Calculated properties

Formula & Space group & Case & Method & Remark & Result \\
\hline
SnTeS₄ & P1̄, #2 & (100) biaxial strain, ε = +0.5% & SevenNet-l3i5+D3(BJ) (machine-learned potential) & - & strain-induced change in total energy 0.218 meV/atom; average in-plane stress (tensile positive) 0.298 GPa \\
ordered Bi₂Se₁.₅Te₁.₅ & R3m, #160 & uniaxially strained by +2.4% along [112̄0] & r2SCAN+D3(BJ) & - & strain-induced change in total energy 3.257 meV/atom; axial stress under uniaxial loading (tensile positive) 1.365 GPa \\
InF₃ (indium fluoride) & R3̄c, #167 & (0001) biaxial strain, ε = -2% & MACE-MPA-0+D3(BJ) (machine-learned potential) & - & strain-induced change in total energy 1.028 meV/atom; average in-plane stress (tensile positive) -0.563 GPa \\
InSb₃S₂Te₄ & Pm, #6 & (001) biaxial strain, ε = -1% & rev-vdW-DF2 & - & strain-induced change in total energy 1.221 meV/atom; average in-plane stress (tensile positive) -0.651 GPa \\
HfO₂ (hafnium oxide) & Pmn2₁, #31 & shear strain of +1.12% between the [100] and [010] directions & r2SCAN meta-GGA & - & strain-induced change in total energy 0.399 meV/atom; shear stress component 1.023 GPa \\
CH₈N₄O₄Te & P1̄, #2 & (100) biaxial strain, ε = -2% & SevenNet-0+D3(BJ) (machine-learned potential) & - & strain-induced change in total energy 0.529 meV/atom; average in-plane stress (tensile positive) -0.468 GPa \\
V₂Ru₃Ir₃ & R3̄m, #166 & shear strain of +1.8% between the [0001] and [112̄0] directions & HSE12s & - & strain-induced change in total energy 2.083 meV/atom; shear stress component 2.928 GPa \\
W3MoSi2 & Fmm2 & -1% uniaxial strain along [100] & CHGNet 0.3.0 (machine-learned potential) & - & strain-induced change in total energy 0.526 meV/atom; axial stress under uniaxial loading (tensile positive) -1.113 GPa \\
hexagonal lanthanum oxide & P3̄m1, #164 & shear strain of +1.5% between the [11̄00] and [0001] directions & GGA-PBEsol & - & strain-induced change in total energy 0.725 meV/atom; shear stress component 0.972 GPa \\
CdSe & Fm-3m & +3.6% shear strain between [110] and [001] & HSEsol & - & strain-induced change in total energy 2.883 meV/atom; shear stress component 1.151 GPa \\
B₄P₃As & P3m1, #156 & shear strain of +3.6% between the [112̄0] and [11̄00] directions & PET-OMat-S (machine-learned potential) & - & strain-induced change in total energy 7.259 meV/atom; shear stress component 5.255 GPa \\
VSCl & C2/m, #12 & uniaxially strained by -2.4% along [010] & r2SCAN+D3(BJ) & - & strain-induced change in total energy 5.909 meV/atom; axial stress under uniaxial loading (tensile positive) -3.781 GPa \\
WMoIrCu & Pmm2 & +2% uniaxial strain along [010] & PET-OMat-S (machine-learned potential) & - & strain-induced change in total energy 6.435 meV/atom; axial stress under uniaxial loading (tensile positive) 6.931 GPa \\
ordered CdS₀.₂Se₀.₂Te₀.₆ & Cm, #8 & +4.5% (001) biaxial strain, out-of-plane dimension fixed & PET-OMat-S (machine-learned potential) & - & strain-induced change in total energy 31.31 meV/atom; average in-plane stress (tensile positive) 3.076 GPa \\
In₆N₄PAs & P3m1, #156 & (0001) biaxial strain, ε = +1% & GGA-PBEsol & doubtful & strain-induced change in total energy 1.777 meV/atom \\
TaW₄MoAs₆ & P3m1, #156 & uniaxially strained by +1.6% along [0001] & SevenNet-0 (machine-learned potential) & - & strain-induced change in total energy 3.208 meV/atom; axial stress under uniaxial loading (tensile positive) 3.609 GPa \\
MoSe₂ (molybdenum diselenide) & C2/m, #12 & (100) biaxial strain, ε = +0.75% & r2SCAN+rVV10 & - & strain-induced change in total energy 1.409 meV/atom; average in-plane stress (tensile positive) 1.404 GPa \\
YRhH₆ & R3̄m, #166 & uniaxially strained by -3% along [0001] & WC & - & strain-induced change in total energy 2.814 meV/atom; axial stress under uniaxial loading (tensile positive) -3.429 GPa \\
rhombohedral perovskite lanthanum aluminate & - & shear strain of +1.2% between the [11̄00] and [112̄0] directions & GGA-PBEsol & - & strain-induced change in total energy 0.332 meV/atom; shear stress component 1.046 GPa \\
Mg2Ga2S5 & P-3m1 & +1% biaxial strain in the (0001) plane & r2SCAN+D3(BJ) & - & strain-induced change in total energy 1.811 meV/atom; average in-plane stress (tensile positive) 1.551 GPa \\
beta-dichromium nitride & P3̄1m, #162 & uniaxially strained by -1.6% along [0001] & CHGNet 0.3.0 (machine-learned potential) & - & strain-induced change in total energy 0.732 meV/atom; axial stress under uniaxial loading (tensile positive) -1.608 GPa \\
Ba₂TiSnO₆ & P4/mmm, #123 & uniaxially strained by -0.75% along [001] & GGA-PBEsol & - & strain-induced change in total energy 0.662 meV/atom; axial stress under uniaxial loading (tensile positive) -1.953 GPa \\
ordered LaAu₂ZnAl₀.₅Ga₀.₅ & C222, #21 & shear strain of +5.4% between the [100] and [010] directions & MACE-MPA-0 (machine-learned potential) & - & strain-induced change in total energy 5.075 meV/atom; shear stress component 1.415 GPa \\
In₆NSb₂PAs₂ & Cm, #8 & +2.4% (001) biaxial strain, out-of-plane dimension fixed & MACE-MPA-0 (machine-learned potential) & - & strain-induced change in total energy 11.41 meV/atom; average in-plane stress (tensile positive) 2.557 GPa \\